PBE gives Ag₄GeCS₆ (Cm, monoclinic) (remark: doubtful: the cell and its end members may not have kept one structure) a mixing enthalpy with respect to Cmc21 Ag₂GeS₃ and Cmc21 Ag₂CS₃ of 30.51 meV/atom.